{"formula": "RhPt5", "sg": "Cmmm, No. 65", "xc": "HSE06", "density of states within about 0.2 eV of the Fermi level [states/eV per atom]": 1.351}
{"formula": "SrAg2Zn2", "sg": "P4/nmm", "xc": "HSE06", "density of states within about 0.2 eV of the Fermi level [states/eV per atom]": 0.418}